formula  system  functional  remark  bond dissociation energy at 0 K [eV]
the gas-phase dissociation RhCp(CO)(py) → Rh(CO)(py) + Cp  py: pyridine  PBE0-D3(BJ)//ωB97X-D3(BJ)  not checked against measurements; an electronic state is unsure  2.95
dissociation of gaseous Hf(NH₂)₂ into Hf(NH₂) and NH₂  -  B2GP-PLYP-D3(BJ)//ωB97X-D3(BJ)  not checked against measurements; the spin-orbit correction may lower a closed shell slightly too much  4.48